Calculated properties

According to r2SCAN meta-GGA, a (0001)-oriented surface of Sn$_{2}$W (No. 180) (10.0 Å slab) has a surface formation energy of 1.0 J/m2.